Formula & Symmetry & Case & Method & Remark & Result \\
\hline
zinc-blende GaP & F-43m & Cd on Ga's site next to Mg on Ga's site, in its lowest form at each charge & DD-r2SCAN & not checked against measurements & relaxation volume (charge -1, Fermi level at the valence band top) 16.2 Å³; relaxation volume (charge -1, Fermi level at the conduction band bottom) 19.0 Å³; slope of the formation energy with tensile biaxial strain in the (001) plane (charge -1, Fermi level at the valence band top, minimum over orientations) -129 meV/%; slope of the formation energy with tensile biaxial strain in the (001) plane (charge -1, Fermi level at the valence band top, maximum over orientations) -57 meV/%; slope of the formation energy with tensile strain under uniaxial stress along [110] (charge -1, Fermi level at the valence band top, minimum over orientations) -73 meV/%; slope of the formation energy with tensile strain under uniaxial stress along [110] (charge -1, Fermi level at the valence band top, maximum over orientations) 17 meV/% \\
baddeleyite-type HfO2 & - & nearest-neighbor F(i)–Nb(Hf) pair, in its lowest form at each charge & r2SCAN meta-GGA & not checked against measurements & relaxation volume (charge 0) 0.2 Å³; slope of the formation energy with tensile biaxial strain in the (001) plane (charge 0) 86 meV/%; slope of the formation energy with tensile strain under uniaxial stress along [100] (charge 0) 38 meV/% \\
cubic diamond (C) & - & nearest-neighbor V(C)–Be(C) pair, in its lowest form at each charge & r2SCAN meta-GGA & - & relaxation volume (charge -2, Fermi level at the valence band top) 1.8 Å³; relaxation volume (charge -2, Fermi level at the conduction band bottom) 0.1 Å³; slope of the formation energy with tensile biaxial strain in the (001) plane (charge -2, Fermi level at the valence band top) -90 meV/%; slope of the formation energy with tensile strain under uniaxial stress along [110] (charge -2, Fermi level at the valence band top, minimum over orientations) -137 meV/%; slope of the formation energy with tensile strain under uniaxial stress along [110] (charge -2, Fermi level at the valence band top, maximum over orientations) 48 meV/% \\
2H-AlN & - & nearest-neighbor Ti(Al)–S(N) pair, in its lowest form at each charge & DD-r2SCAN & not checked against measurements & relaxation volume (charge +1, Fermi level at the valence band top) 16.0 Å³; relaxation volume (charge +1, Fermi level at the conduction band bottom) 23.0 Å³; slope of the formation energy with tensile biaxial strain in the (001) plane (charge +1, Fermi level at the valence band top) -308 meV/%; slope of the formation energy with tensile strain under uniaxial stress along [100] (charge +1, Fermi level at the valence band top, minimum over orientations) -115 meV/%; slope of the formation energy with tensile strain under uniaxial stress along [100] (charge +1, Fermi level at the valence band top, maximum over orientations) -98 meV/% \\
α-Al2O3 & - & nearest-neighbor Y(Al)–C(O) pair, in its lowest form at each charge & DD-r2SCAN & not checked against measurements & relaxation volume (charge 0) 18.0 Å³ \\
4H-SiC & - & nearest-neighbor S(C)–As(Si) pair, in its lowest form at each charge & DD-r2SCAN & the pair may not be bound; not checked against measurements & relaxation volume (charge +2, Fermi level at the valence band top) 13.3 Å³; relaxation volume (charge +2, Fermi level at the conduction band bottom) 14.2 Å³; slope of the formation energy with tensile biaxial strain in the (001) plane (charge +2, Fermi level at the valence band top) -401 meV/%; slope of the formation energy with tensile strain under uniaxial stress along [100] (charge +2, Fermi level at the valence band top) -160 meV/% \\
cubic Sc2O3 & - & point defect C(i), in the lowest form on its migration path & DFT (PBEsol) & a rival form or path lies close; not checked against measurements & relaxation volume (charge -2, Fermi level at the valence band top) 11.1 Å³; relaxation volume (charge -2, Fermi level at the conduction band bottom) 9.1 Å³ \\
m-ZrO2 & - & vanadium replacing Zr, in its lowest form at each charge & r2SCAN meta-GGA & not checked against measurements & relaxation volume (charge -1, Fermi level at the valence band top) -3.0 Å³; relaxation volume (charge -1, Fermi level at the conduction band bottom) -3.1 Å³ \\
quartz (SiO2) & P3221 & nearest-neighbor H(i)–Hf(Si) pair, in its lowest form at each charge & DD-r2SCAN & not checked against measurements & relaxation volume (charge -1, Fermi level at the valence band top) 31.1 Å³; relaxation volume (charge -1, Fermi level at the conduction band bottom) 10.4 Å³; slope of the formation energy with tensile biaxial strain in the (001) plane (charge -1, Fermi level at the valence band top) -110 meV/%; slope of the formation energy with tensile strain under uniaxial stress along [100] (charge -1, Fermi level at the valence band top, minimum over orientations) -86 meV/%; slope of the formation energy with tensile strain under uniaxial stress along [100] (charge -1, Fermi level at the valence band top, maximum over orientations) -13 meV/% \\
zincblende GaAs & - & nearest-neighbor Cu(Ga)–As(Ga) pair, in its lowest form at each charge & r2SCAN meta-GGA & - & relaxation volume (charge -1, Fermi level at the valence band top) 2.0 Å³; relaxation volume (charge -1, Fermi level at the conduction band bottom) -15.8 Å³; slope of the formation energy with tensile biaxial strain in the (001) plane (charge -1, Fermi level at the valence band top) -10 meV/%; slope of the formation energy with tensile strain under uniaxial stress along [110] (charge -1, Fermi level at the valence band top, minimum over orientations) -13 meV/%; slope of the formation energy with tensile strain under uniaxial stress along [110] (charge -1, Fermi level at the valence band top, maximum over orientations) 3 meV/% \\
rutile GeO2 & P42/mnm & Sc on Ge's site, in its lowest form at each charge & HSEsol & not checked against measurements & relaxation volume (charge 0) 9.3 Å³ \\
wurtzite GaN & P63mc & Cd on Ga's site next to Zn on Ga's site, in its lowest form at each charge & r2SCAN meta-GGA & not checked against measurements & relaxation volume (charge 0) 9.2 Å³; slope of the formation energy with tensile biaxial strain in the (001) plane (charge 0) -104 meV/%; slope of the formation energy with tensile strain under uniaxial stress along [100] (charge 0, minimum over orientations) -42 meV/%; slope of the formation energy with tensile strain under uniaxial stress along [100] (charge 0, maximum over orientations) -27 meV/% \\